First-principles data

DFT (PBEsol) run on tetragonal MgLa2Ge2 (P4/mbm), under uniaxial strain of -1% in the [110] direction finished: average transverse strain = 0.203 %
DFT (PBEsol) run on hexagonal Cu2Cd (P63/mmc), under uniaxial strain of +2% in the [11-20] direction finished: average transverse strain = -0.663 %